DFT results

RPBE predicts that a single In adatom on the Co(0001) surface has a nearest-neighbour distance to Co at the preferred adsorption site of 2.77 Å, an adsorption height at the most stable site, measured from the clean surface's topmost atom of 2.38 Å, a QTAIM (Bader) charge at the minimum-energy site of 0.36 e and an abs(ms) of the adatom from Hirshfeld partitioning, lowest-energy adsorption site of 0.12 μB.